DFT results

| Crystal | System | Theory | Remark | Binding energy (positive if bound) relative to interstitial H 8.3 Å into the Si0.75Ge0.25 (Fermi level at the VBM of Si0.75Ge0.25) [eV] | Binding energy (positive if bound) relative to interstitial H 8.3 Å into the Si0.75Ge0.25 (Fermi level at mid-gap of Si0.75Ge0.25) [eV] | Binding energy (positive if bound) relative to interstitial H 8.3 Å into the Si0.75Ge0.25 (Fermi level at the CBM of Si0.75Ge0.25) [eV] |
|---|---|---|---|---|---|---|
| SiO₂ on Si₀.₇₅Ge₀.₂₅(001) with the in-plane lattice parameter of the Si₀.₇₅Ge₀.₂₅ fixed to that of Si | Si dangling bond (backed by two Si and one Ge, a model of the Pb1 centre) with added H near the interface, at a depth of 1.0 Å in the Si₀.₇₅Ge₀.₂₅ from interface 1 | HSE06 | one site in one model; a lower structure may be missing; this method missed its lab check | 2.16 | 2.62 | 2.03 |